Calculated properties

Compound	System	Functional	Remark	Result
Al-doped InAs (F-43m, 6.25% of In sites substituted, 1.1×10²¹ cm⁻³)	non-SOC calculation, ordered array of charge-neutral dopants, undoped r2SCAN+rVV10 cell parameters	HSE06 on r2SCAN geometries	not checked against measurements	conduction band velocity normalized to the undoped band's at the level one electron per dopant would reach (corrected for the dopant array's band folding) 0.99; spectral weight of the unfolded conduction band at the level corresponding to one electron per dopant 98 %; Al-derived fraction of the conduction band (CB) at the nominal Fermi level for one electron per impurity 1.7 %; contribution of the replaced host atom to the conduction band before doping, at the Fermi level for one electron per dopant 3.3 %
3C-SiC:Al (F-43m, [Al] = 3.0×10²¹ cm⁻³, 6.25% of Si sites)	periodic charge-neutral doping, pristine r2SCAN lattice constants, SOC not included	LAK on r2SCAN geometries	not checked against measurements	doped-to-undoped band velocity ratio at the Fermi surface, corrected for supercell band folding 0.93; spectral weight of the unfolded band at the Fermi surface 79 %; Al character of the band at the Fermi surface 4.4 %; contribution of the replaced host atom to the band at the Fermi surface before doping 1.8 %
SiGe (F-43m) at a substitutional In doping level of 7.3×10²⁰ cm⁻³ (Si-site dopant fraction x = 3.12%)	chemically ordered alloy, periodic neutral impurities, r2SCAN lattice of the undoped host, spin-orbit coupling neglected	HSE06 on r2SCAN geometries	not checked against measurements	doped-to-undoped band velocity ratio at the Fermi surface, corrected for supercell band folding 0.98; spectral weight of the unfolded band at the Fermi surface 78 %; In character of the band at the Fermi surface 6.9 %; contribution of the replaced host atom to the band at the Fermi surface before doping 1.3 %
In₂O₃ (Ia-3) doped on In sites at an atomic ratio Tl/(Tl + In) = 6.25% (1.9×10²¹ cm⁻³)	neutral dopants periodically arranged on sites of symmetry 2 with 6-fold oxygen coordination, undoped lattice constants from r2SCAN, SOC omitted	LAK on r2SCAN geometries	not checked against measurements; another form is close in energy, and other methods may prefer it	conduction band velocity normalized to the undoped band's at the level one electron per dopant would reach (corrected for the dopant array's band folding) 0.96; spectral weight of the unfolded conduction band at the level corresponding to one electron per dopant 85 %; Tl-derived fraction of the conduction band (CB) at the nominal Fermi level for one electron per impurity 16 %; contribution of the replaced host atom to the conduction band before doping, at the Fermi level for one electron per dopant 3.4 %
3C-SiC:Ga (F-43m, [Ga] = 1.5×10²¹ cm⁻³, 3.12% of Si sites)	periodic charge-neutral doping, pristine r2SCAN lattice constants, SOC not included	r2SCAN	not checked against measurements	doped-to-undoped band velocity ratio at the Fermi surface, corrected for supercell band folding 0.96; spectral weight of the unfolded band at the Fermi surface 78 %; Ga character of the band at the Fermi surface 5.8 %; contribution of the replaced host atom to the band at the Fermi surface before doping 0.8 %
C-doped SiGe (F-43m, 6.25% of Ge sites substituted, 1.5×10²¹ cm⁻³)	chemically ordered alloy, periodic neutral impurities, r2SCAN lattice of the undoped host, spin-orbit coupling neglected	LAK on r2SCAN geometries	not checked against measurements	conduction band velocity normalized to the undoped band's at the level one electron per dopant would reach (corrected for the dopant array's band folding) 0.95; spectral weight of the unfolded conduction band at the level corresponding to one electron per dopant 85 %; C-derived fraction of the conduction band (CB) at the nominal Fermi level for one electron per impurity 3.4 %; contribution of the replaced host atom to the conduction band before doping, at the Fermi level for one electron per dopant 3.3 %
heavily Al-doped Si₃Ge (P-4m2) with 2.08% substitution on the Ge sublattice (2.5×10²⁰ cm⁻³)	chemically ordered alloy, periodic neutral impurities, r2SCAN lattice of the undoped host, spin-orbit coupling neglected	TASK on r2SCAN geometries	not checked against measurements	doped-to-undoped band velocity ratio at the Fermi surface, corrected for supercell band folding 0.98; spectral weight of the unfolded band at the Fermi surface 95 %; Al character of the band at the Fermi surface 1.3 %; contribution of the replaced host atom to the band at the Fermi surface before doping 0.7 %
monoclinic Ga₂O₃ (β phase, C2/m) with a substitutional Ge density of 6.3×10²⁰/cm³ (1.67% of the Ga lattice sites)	neutral impurity under periodic boundary conditions, site surrounded by 4 O, site-symmetry group m (Cs), cell held at the undoped r2SCAN lattice, without spin-orbit coupling	LAK on r2SCAN geometries	not checked against measurements; another form is close in energy, and other methods may prefer it	doped-to-undoped band velocity ratio at the Fermi surface, corrected for supercell band folding 1; spectral weight of the unfolded band at the Fermi surface 98 %; Ge character of the band at the Fermi surface 2.1 %; contribution of the replaced host atom to the band at the Fermi surface before doping 0.8 %
2H-MoSe2 (P63/mmc) with Nb on 2% of the Mo sites (3.2×10²⁰ cm⁻³)	bulk layered crystal, periodic array of neutral dopants, at the undoped r2SCAN+rVV10 lattice, no spin-orbit coupling	TASK on r2SCAN+rVV10 geometries	not checked against measurements	doped-to-undoped band velocity ratio at the Fermi surface, corrected for supercell band folding 0.97; spectral weight of the unfolded band at the Fermi surface 82 %; Nb character of the band at the Fermi surface 4.5 %; contribution of the replaced host atom to the band at the Fermi surface before doping 1.4 %
ZnO (P63mc) with F on 6.25% of the O sites (2.6×10²¹ cm⁻³)	periodic array of neutral dopants, at the undoped r2SCAN lattice, no spin-orbit coupling	LAK on r2SCAN geometries	not checked against measurements	doped-to-undoped band velocity ratio at the Fermi surface, corrected for supercell band folding 0.98; spectral weight of the unfolded band at the Fermi surface 96 %; F character of the band at the Fermi surface 2.6 %; contribution of the replaced host atom to the band at the Fermi surface before doping 3.5 %
InGaZnO₄:W (R3m, 11.1% substitution on the Ga site, [W] = 1.4×10²¹ cm⁻³)	crystalline, separate Ga and Zn layers, periodic dopants (q = 0, site sym. m), undoped r2SCAN cell, w/o SOC	LAK on r2SCAN geometries	not checked against measurements; another form is close in energy, and other methods may prefer it	doped-to-undoped band velocity ratio at the Fermi surface, corrected for supercell band folding 0.96; spectral weight of the unfolded band at the Fermi surface 93 %; W character of the band at the Fermi surface 3.9 %; contribution of the replaced host atom to the band at the Fermi surface before doping 1.9 %
0.463 at.% Ge-substituted Si (Fd-3m, impurity density 2.3×10²⁰ cm⁻³)	periodic charge-neutral doping, pristine r2SCAN lattice constants, SOC not included	r2SCAN	not checked against measurements; the relaxation didn't fully converge	conduction band velocity normalized to the undoped band's at the level one electron per dopant would reach (corrected for the dopant array's band folding) 1; spectral weight of the unfolded conduction band at the level corresponding to one electron per dopant 100 %; Ge-derived fraction of the conduction band (CB) at the nominal Fermi level for one electron per impurity 0.7 %; contribution of the replaced host atom to the conduction band before doping, at the Fermi level for one electron per dopant 0.5 %